When O3 adsorbed on amorphous HfO2 with 6.7 F per nm² (coverage 0.84 per nm², intact) is calculated with r2SCAN+rVV10 (remark: the gap nearly closes, so it's sensitive to the cell and method; one small patch, and a learned potential made the glass; the surface is metastable, as it has a lower form), the net Bader charge on the adsorbate is -0.43 e, the vacuum level shift on adsorption is 0.18 eV and the magnitude of the adsorbate's Hirshfeld spin moment is 0.51 μB.
When TiCl4 on W(110) precovered with 0.5 ML O in threefold hollow sites, (2×1) cell (coverage 0.88 per nm², intact) is calculated with r2SCAN+rVV10 (remark: partly dissociated, with a bond stretched by over 18%; at best metastable, as a reacted form is lower in r2SCAN+rVV10), the net Bader charge on the adsorbate is -0.15 e and the work function change on adsorption is 0.30 eV.
When Rh(acac)3 on Rh(111) precovered with 7.6 × 10¹⁴ H atoms/cm² (1.57 nm² cell, acac: acetylacetonate) is calculated with rev-vdW-DF2, the net Bader charge on the adsorbate is -0.66 e, the work function change on adsorption is -1.51 eV and the highest harmonic wavenumber of the adsorbate is 3111 cm-1.
When surface-bound N atom on Al-terminated Al3Ta(110) is calculated with rev-vdW-DF2, the net Bader charge on the adsorbate is -2.00 e, the work function change on adsorption (one adsorbate per 1.4 nm²) is 0.11 eV and the highest harmonic wavenumber of the adsorbate is 661 cm-1.
We ran rev-vdW-DF2 on Al(CH3)2ClF* on Al/Ir-terminated IrAl(110) (remark: some starts fell apart, so it may be short-lived) and found that its net Bader charge on the adsorbate is 0.11 e, its work function change on adsorption (one adsorbate per 1.02 nm²) is 0.10 eV and its highest harmonic wavenumber of the adsorbate is 3014 cm-1.
When CH3CH2CH2C(ads) on Ru(0001) is calculated with rev-vdW-DF2, the net Bader charge on the adsorbate is -0.42 e, the work function change on adsorption (one adsorbate per 1.02 nm²) is -0.61 eV and the highest harmonic wavenumber of the adsorbate is 3016 cm-1.
When Al(N(CH3)2)(acac) adsorbed on Al/Co-terminated CoAl(110) (acac: acetylacetonate) is calculated with rev-vdW-DF2, the net Bader charge on the adsorbate is 0.44 e, the work function change on adsorption (one adsorbate per 1.6 nm²) is -1.00 eV and the highest harmonic wavenumber of the adsorbate is 3121 cm-1.
We ran r2SCAN+rVV10 on BF3 adsorbed on Si0.5Ge0.5(100)-(2×1), with one H on each dimer atom (coverage 0.82 per nm², intact) (remark: one random arrangement of the alloy) and found that its net Bader charge on the adsorbate is -0.05 e and its vacuum level shift on adsorption is 0.06 eV.
When AlI3 adsorbed on hydroxylated α-cristobalite SiO2(101) with 4.9 single Si–OH groups per nm² (coverage 0.61 per nm², intact) is calculated with r2SCAN+rVV10, the net Bader charge on the adsorbate is 0.11 e and the vacuum level shift on adsorption is 0.29 eV.
We ran r2SCAN+rVV10 on hydroxylated anatase TiO2(001) (4.7 terminal OH per nm²) with adsorbed HBr (coverage 0.78 per nm², intact) (remark: the real surface's reconstruction is left out; at best metastable, as a reacted form is lower in r2SCAN+rVV10) and found that its net Bader charge on the adsorbate is -0.01 e and its vacuum level shift on adsorption is 0.33 eV.
When the Mo2N(001) slab (β phase, Mo/N termination) with Mo(NH)I4 adsorbed is calculated with rev-vdW-DF2 (remark: a pose with a barely broken bond is lower; close to its periodic image, so may depend on the cell's size; some starts fell apart, so it may be short-lived), the net Bader charge on the adsorbate is -1.20 e, the work function change on adsorption (one adsorbate per 1.08 nm²) is 0.71 eV and the highest harmonic wavenumber of the adsorbate is 3365 cm-1.
We ran r2SCAN+rVV10 on SiMe3(OMe) adsorbed on bare Cu2O(111) (coverage 0.81 per nm², intact) and found that its net Bader charge on the adsorbate is 0.05 e and its vacuum level shift on adsorption is -0.96 eV.
We ran rev-vdW-DF2 on CH3CH(CH2)NC(ads) on Ni(111) and found that its net Bader charge on the adsorbate is -0.48 e, its work function change on adsorption (one adsorbate per 0.85 nm²) is -0.60 eV and its highest harmonic wavenumber of the adsorbate is 3027 cm-1.
When C2H4 adsorbed on H-terminated Si(100)-(2×1) with one H per dimer atom (coverage 0.85 per nm², intact) is calculated with r2SCAN+rVV10 (remark: at best metastable, as a reacted form is lower in r2SCAN+rVV10), the net Bader charge on the adsorbate is -0.01 e and the vacuum level shift on adsorption is -0.06 eV.
We ran r2SCAN+rVV10 on HfCl4 on a GaN(10-10) slab terminated by one OH per top Ga atom and one H per top N atom (coverage 1.01 per nm², intact) and found that its net Bader charge on the adsorbate is -0.12 e and its vacuum level shift on adsorption is 1.46 eV.
We ran rev-vdW-DF2 on CH2CHCH on Si-terminated tetragonal MoSi2(112) and found that its net Bader charge on the adsorbate is -1.40 e, its work function change on adsorption (one adsorbate per 1.24 nm²) is -0.32 eV and its highest harmonic wavenumber of the adsorbate is 3025 cm-1.
We ran r2SCAN+rVV10 on B2H6 adsorbed on amorphous Al2O3 with 7.2 F per nm² (coverage 0.90 per nm², intact) (remark: one small patch, and a learned potential made the glass; the surface is metastable, as it has a lower form) and found that its net Bader charge on the adsorbate is 0.02 e and its vacuum level shift on adsorption is -0.44 eV.
When adsorbed SiF4 on clean RuAl(110) (coverage 1.00 per nm², intact) is calculated with r2SCAN+rVV10 (remark: partly dissociated, with a bond stretched by over 18%; at best metastable, as a reacted form is lower in r2SCAN+rVV10), the net Bader charge on the adsorbate is -1.04 e and the work function change on adsorption is 0.68 eV.
When Al(CH3)Cp adsorbed on Al/Sc-terminated Al3Sc(111) is calculated with rev-vdW-DF2, the net Bader charge on the adsorbate is -0.46 e, the work function change on adsorption (one adsorbate per 1.16 nm²) is -0.41 eV and the highest harmonic wavenumber of the adsorbate is 3131 cm-1.
When SiClCH3* on Si-terminated NbSi2(10-12) is calculated with rev-vdW-DF2, the net Bader charge on the adsorbate is -0.04 e, the work function change on adsorption (one adsorbate per 1.53 nm²) is -0.22 eV and the highest harmonic wavenumber of the adsorbate is 3035 cm-1.
When C2H2 adsorbed on Ni/Si-terminated NiSi(111) precovered with 13.0 Si per nm² (1.16 nm² cell) is calculated with rev-vdW-DF2, the net Bader charge on the adsorbate is -2.50 e, the work function change on adsorption is -0.21 eV and the highest harmonic wavenumber of the adsorbate is 2965 cm-1.
We ran r2SCAN+rVV10 on COS adsorbed on bare Cu(111) (coverage 1.14 per nm², intact) (remark: at best metastable, as a reacted form is lower in r2SCAN+rVV10) and found that its net Bader charge on the adsorbate is -0.01 e and its work function change on adsorption is -0.38 eV.
We ran r2SCAN+rVV10 on HF adsorbed on hydroxylated rutile SnO2(110), with 4.7 terminal OH and 4.7 bridging OH per nm² (coverage 0.78 per nm², intact) (remark: partly dissociated, with a bond stretched by over 18%) and found that its net Bader charge on the adsorbate is -0.08 e and its vacuum level shift on adsorption is 0.24 eV.
When H2O adsorbed on fluorinated bixbyite In2O3(111) with 3.4 bridging F per nm² (coverage 0.56 per nm², intact) is calculated with r2SCAN+rVV10, the net Bader charge on the adsorbate is 0.05 e and the vacuum level shift on adsorption is -0.19 eV.
When WF6 adsorbate on the clean (111) surface of palladium (coverage 0.95 per nm², intact) is calculated with r2SCAN+rVV10, the net Bader charge on the adsorbate is -0.25 e and the work function change on adsorption is 0.16 eV.
We ran rev-vdW-DF2 on a CN adsorbate on γ-phase TiAl(110) with Al termination and found that its net Bader charge on the adsorbate is -2.08 e, its work function change on adsorption (one adsorbate per 1.37 nm²) is -0.08 eV and its highest harmonic wavenumber of the adsorbate is 1600 cm-1.
We ran r2SCAN+rVV10 on atomic O adsorbed on fluorinated bixbyite Y2O3(111), with 3.1 bridging F per nm² (coverage 0.52 per nm²) and found that its net Bader charge on the adsorbate is -0.73 e, its vacuum level shift on adsorption is 0.06 eV and its magnitude of the adsorbate's Hirshfeld spin moment is 0.00 μB.
We ran rev-vdW-DF2 on BHBr(ads) on Mo(110) and found that its net Bader charge on the adsorbate is -0.73 e, its work function change on adsorption (one adsorbate per 1.12 nm²) is -0.14 eV and its highest harmonic wavenumber of the adsorbate is 2023 cm-1.
We ran r2SCAN+rVV10 on (3-aminopropyl)triethoxysilane adsorbed on β-Si3N4(0001) with 6.0 F and 6.0 NH per nm² (coverage 0.67 per nm², intact) and found that its net Bader charge on the adsorbate is 0.06 e and its vacuum level shift on adsorption is -0.33 eV.
When SiCl2SiCl3* on Co/Si-terminated CoSi(100) is calculated with rev-vdW-DF2 (remark: an adsorbate has partly split), the net Bader charge on the adsorbate is -0.24 e, the work function change on adsorption (one adsorbate per 1.17 nm²) is 0.48 eV and the highest harmonic wavenumber of the adsorbate is 520 cm-1.
We ran r2SCAN+rVV10 on GaEt3 adsorbed on Ge(100)-(2×1), with one H on each dimer atom (coverage 0.78 per nm², intact) and found that its net Bader charge on the adsorbate is -0.07 e and its vacuum level shift on adsorption is 0.12 eV.
When SiH2(NHtBu)2 adsorbed on fluorinated β-Ga2O3(010), with 2.9 terminal F and 8.7 bridging F per nm² (coverage 0.49 per nm², intact) is calculated with r2SCAN+rVV10 (remark: the surface is metastable, as it has a lower form; at best metastable, as a reacted form is lower in r2SCAN+rVV10; a bond of the surface opens), the net Bader charge on the adsorbate is 0.34 e and the vacuum level shift on adsorption is -0.79 eV.